InGa$_{3}$V$_{4}$O$_{16}$ in #5 by SCAN+rVV10 (remark: doubtful: it includes the strain energy of another functional's geometry) -> heat of formation -2.4 eV/atom
Ba$_{4}$Ca$_{4}$Zn$_{3}$Cd in #8 by PET-OMAD-S (machine-learned potential) -> heat of formation -0.1 eV/atom